DFT results

## monoclinic CdHgZn2S4 [Cm], +0.75% uniaxial strain along [010]
r2SCAN results
remark: without LO-TO splitting
top optical phonon: 316 cm-1

## orthorhombic SrAgGa2Sn [Imm2]
SevenNet-l3i5 (machine-learned potential) results
remark: without LO-TO splitting
top optical phonon: 194 cm-1

## In5GaP4Sb2 [C222]
HSE06 results
remark: without LO-TO splitting
top optical phonon: 332 cm-1

## monoclinic AlBN2 [Cm], +0.75% biaxial strain in the (001) plane
rev-vdW-DF2 results
remark: without LO-TO splitting
top optical phonon: 1107 cm-1

## cubic Au4In7Pd [P-43m]
PET-OMAD-S (machine-learned potential) results
remark: without LO-TO splitting
top optical phonon: 160 cm-1

## tetragonal Ir3Pb2Al [P4/mmm]
PET-OMAD-S (machine-learned potential) results
remark: without LO-TO splitting
top optical phonon: 339 cm-1

## cubic NiZrF6 [Fm-3m], +1.5% biaxial strain in the (001) plane
PET-OMat-S (machine-learned potential) results
remark: without LO-TO splitting
top optical phonon: 634 cm-1

## tetragonal CuAlTe2 [I-42d], -2.4% biaxial strain in the (001) plane
r2SCAN results
remark: without LO-TO splitting
top optical phonon: 333 cm-1